YNi<sub>2</sub>SiGe (Pma2, No. 28), m/n superlattice, m = 2, n = 2
functional: r²SCAN
mass density: 6.705 g/cc
mean nearest-neighbour (NN) spacing: 2.455 Å
lattice constant a: 5.649 Å
b-axis length: 9.500 Å
unit cell dimension c: 5.667 Å
average distance between Ge and its 4 nearest neighbours: 2.372 Å

Sc<sub>2</sub>Te<sub>3</sub> (scandium sesquitelluride) (I4<sub>1</sub>md, No. 109)
functional: WC
electron effective mass: 2.71 m₀

AlTe (Fm-3m)
functional: RPA@r²SCAN
formation energy per atom: -0.31 eV atom⁻¹

Au<sub>2</sub>Zn<sub>3</sub>Cu<sub>3</sub> (Pmmm, No. 47), m/n superlattice, m = 1, n = 1
functional: PET-OMat-S (machine-learned potential)
modulus of rigidity (Hill average): 28.60 GPa
modulus of elasticity (Hill average): 79.40 GPa
ν (Hill average): 0.388
longitudinal acoustic velocity (polycrystalline average): 3.720 km/s
polycrystalline transverse sound velocity: 1.589 km/s
Θ<sub>D</sub> (elastic): 220.2 K

ordered TiMg<sub>0.5</sub>Zn<sub>0.5</sub>Ga (P-6m2, No. 187), m/n superlattice, m = 1, n = 1
functional: HSE06
density of electronic states g(E) within roughly 0.4 eV on either side of the Fermi level: 0.337 states/eV per atom
modulus of rigidity (Hill average): 72.21 GPa
modulus of elasticity (Hill average): 175.2 GPa
ν (Hill average): 0.213
longitudinal acoustic velocity (polycrystalline average): 5.949 km/s
polycrystalline transverse sound velocity: 3.591 km/s

CuAuAgIn (Pmm2, No. 25), m/n superlattice, m = 1, n = 1
functional: PET-OMAD-S (machine-learned potential)
Θ<sub>D</sub> (elastic): 221.3 K

Rb<sub>2</sub>LaReN<sub>4</sub> (I-4, No. 82)
functional: HSEsol
computed bandgap energy: 2.83 eV

Ag<sub>2</sub>ZnGeTe<sub>4</sub> (I-4, No. 82)
functional: r²SCAN
atomic volume: 30.5 Å^3/atom

CoAg<sub>2</sub>NiAl<sub>4</sub> (Pmmm, No. 47)
functional: MACE-MPA-0 (machine-learned potential)
formation energy per atom: -0.33 eV atom⁻¹

ordered Mg<sub>0.75</sub>Zn<sub>0.25</sub>S (P-43m, No. 215)
functional: PBEsol
median optical transition energy E<sub>med</sub>: 6.599 eV

Co<sub>2</sub>CuAl<sub>2</sub> (I4mm, No. 107)
functional: r²SCAN+rVV10
density of electronic states g(E) within roughly 0.4 eV on either side of the Fermi level: 0.501 states/eV per atom

Hf<sub>3</sub>Si (Pm-3n, No. 223)
functional: PBEsol
atomic volume: 19.0 Å^3/atom

Eu<sub>2</sub>Li<sub>2</sub>Te<sub>2</sub>HF (P-4m2, No. 115), m/n superlattice, m = 1, n = 1
functional: PBEsol0
largest atomic spin magnetic moment: 6.838 μ_B

V<sub>4</sub>Pt (R-3m, No. 166)
functional: OFR2
density of electronic states g(E) within roughly 0.4 eV on either side of the Fermi level: 1.101 states/eV per atom

LiYCu<sub>2</sub>P<sub>2</sub> (P-3m1, No. 164)
functional: PET-MAD-S 1.6 (machine-learned potential)
formation energy per atom: -0.91 eV atom⁻¹

CeZrS<sub>4</sub> (P4/mmm, No. 123), m/n superlattice, m = 1, n = 1
functional: MS-PBEl
threshold energy for strong absorption (10 per micrometer): 1.350 eV
R at 589 nm: 40.90 %
n(589 nm): 3.259
extinction coefficient k at 589 nm: 1.980
n(193 nm): 2.026
extinction coefficient k at 193 nm: 1.500

Mn2Rh2Co2AlGa (P-4m2), 1 + 1 superlattice
functional: PBEsol
mass density: 8.950 g/cc
mean nearest-neighbour (NN) spacing: 2.514 Å
lattice constant a: 4.112 Å
unit cell dimension c: 5.820 Å
average distance between Ga and its 8 nearest neighbours: 2.524 Å
average distance between Al and its 8 nearest neighbours: 2.513 Å

Ni<sub>2</sub>CuSn (Amm2, No. 38)
functional: PET-OMat-S (machine-learned potential)
formation energy per atom: -0.12 eV atom⁻¹

TaAlSi (P2<sub>1</sub>/m, No. 11), m/n superlattice, m = 4, n = 4
functional: r²SCAN
formation energy per atom: -0.26 eV atom⁻¹

β-W-type Nb<sub>3</sub>In
functional: LDA
density of electronic states g(E) within roughly 0.4 eV on either side of the Fermi level: 1.370 states/eV per atom

quaternary Heusler MnFeCoGa (F-43m, No. 216), m/n superlattice, m = 1, n = 1
functional: r²SCAN
R at 589 nm: 49.04 %
n(193 nm): 1.546

chalcopyrite CuGaS2 (I-42d)
functional: PBEsol
median optical transition energy E<sub>med</sub>: 4.796 eV

ordered Zr<sub>0.5</sub>Ti<sub>0.5</sub>GeO<sub>4</sub> (I-4m2, No. 119), m/n superlattice, m = 1, n = 1
functional: MS2
remark: doubtful
hole effective mass m<sub>h</sub>* harmonically averaged over directions: 2.275 m₀

V<sub>2</sub>MnAl (P4<sub>2</sub>/mmc, No. 131)
functional: vdW-DF-cx
density of electronic states g(E) within roughly 0.4 eV on either side of the Fermi level: 0.821 states/eV per atom